Task: estimate the GGA-PBE result for C54 titanium disilicide (+0.75% biaxial strain in the (001) plane).
Answer: longest Ti–neighbour distance in the first coordination sphere 2.804 Å and strain component in the direction normal to (001) -0.232 %

Q: What does GGA-PBEsol give for Hf2ZrTiN4 (space group P2/m) (-0.5% biaxial strain in the (001) plane)?
A: The longest Ti–neighbour distance in the first coordination sphere is 2.204 Å and the strain component in the direction normal to (001) is 0.428 %.

Q: What does GGA-PBEsol give for TiWO4 (space group Cmmm) (-1.5% biaxial strain in the (001) plane)?
A: The longest Ti–neighbour distance in the first coordination sphere is 1.970 Å and the strain component in the direction normal to (001) is 1.454 %.

Task: estimate the GGA-PBEsol result for ZrTi2VN4 (space group P2/m) (-1% biaxial strain in the (010) plane).
Answer: longest Ti–neighbour distance in the first coordination sphere 2.140 Å and strain component in the direction normal to (010) 0.682 %

Q: What does GGA-PBE give for NiTi3Si4 (space group Pm) (+0.75% uniaxial strain along [001])?
A: The longest Ti–neighbour distance in the first coordination sphere is 3.296 Å and the mean ε_trans is -0.266 %.

Task: estimate the GGA-PBEsol result for ZrTiGe (space group Cmcm) (-1.2% biaxial strain in the (001) plane).
Answer: longest Ti–neighbour distance in the first coordination sphere 3.345 Å and strain component in the direction normal to (001) 0.850 %

Task: estimate the r²SCAN result for Al6TaTi (space group Cmmm) (+1.5% biaxial strain in the (010) plane).
Answer: longest Ti–neighbour distance in the first coordination sphere 2.876 Å and strain component in the direction normal to (010) -0.617 %

Q: What does GGA-PBEsol give for TiZrBa2O6 (space group Pmm2) (at 6 GPa)?
A: The longest Ti–neighbour distance in the first coordination sphere is 2.034 Å and the volumetric strain is -3.611 %.

Q: What does GGA-PBEsol give for TiSi (space group Cmmm) (+1.5% biaxial strain in the (010) plane)?
A: The longest Ti–neighbour distance in the first coordination sphere is 2.782 Å and the strain component in the direction normal to (010) is -2.185 %.

Q: What does PBE+D3(BJ) give for SnTiZr2S8 (space group P2/m) (+0.75% uniaxial strain along [100])?
A: The longest Ti–neighbour distance in the first coordination sphere is 2.478 Å and the mean ε_trans is -0.163 %.

Q: What does GGA-PBE give for TiHfPb2S6 (space group Pmm2) (at 2 GPa)?
A: The longest Ti–neighbour distance in the first coordination sphere is 2.480 Å and the volumetric strain is -7.575 %.

Q: What does r²SCAN give for La2TiO5 (space group Pnma) (+1% biaxial strain in the (010) plane)?
A: The longest Ti–neighbour distance in the first coordination sphere is 2.017 Å and the strain component in the direction normal to (010) is -0.841 %.